Computed values

| formula | symmetry | system | theory | remark | result |
|---|---|---|---|---|---|
| trigonal AlNbC2 | P3m1, No. 156 | - | PBE | - | density ρ 4.773 g/cm3; average nearest-neighbor distance 2.062 Å; a 3.557 Å; lattice parameter c 4.569 Å; Al-site bond length averaged over the 4 nearest neighbours 2.077 Å |
| cubic InCuCs2I6 | Fm-3m, No. 225 | at p = 2 GPa | MACE-MPA-0+D3(BJ) (machine-learned potential) | without LO-TO splitting | maximum zone-center phonon frequency (no LO-TO splitting) 146 cm^-1 |
| L21 GaMnCo2 | - | at p = 12 GPa | TPSS | - | cell volume per atom 10.8 Å³/atom |
| Sr3Ru2SnO9 | Cmmm | +0.75% biaxial strain in the (001) plane | MACE-MPA-0 (machine-learned potential) | - | cell volume per atom 13.2 Å³/atom |